formula & symmetry & case & measured & method & K$_0$ [GPa] \\
\hline
Pd & - & - & bulk modulus = 180 GPa (fcc) & EAM (force field) & 195 \\
AuAg9In2 & Cmmm & - & - & PET-MAD-S 1.6 (machine-learned potential) & 81 \\
InAs & Immm & - & InAs (zincblende, F-43m): bulk modulus = 60 GPa & DFT-PBEsol & 72 \\
In$_2$AlNSb$_2$ & C2/m & - & - & PET-MAD-S 1.6 (machine-learned potential) & 41 \\
SnSi$_3$ & R$\bar{3}$m & constrained to the GeSi$_3$ lattice & - & MACE-MPA-0 (machine-learned potential) & 118 \\
CsCl-type FeRh & - & - & - & MACE-MPA-0 (machine-learned potential) & 198 \\
LiPbAs & P42/mmc & - & - & DFT-PBE & 33 \\
TlGaPAs & R3m & - & - & PET-MAD-S 1.6 (machine-learned potential) & 58 \\
B1 InN & - & - & bulk modulus = 163 GPa (rock-salt, high-pressure phase, zero-pressure value, energy-dispersive XRD) & DFT-PBE & 159 \\
alpha-Sn & Fd$\bar{3}$m & - & bulk modulus = 42.5 GPa (semiconducting form) & DFT-PBEsol & 42 \\
YPdSb & F-43m & on the lattice of YNiSb & - & DFT-r2SCAN & 157 \\
B2 PdMg & - & - & - & SevenNet-l3i5 (machine-learned potential) & 97 \\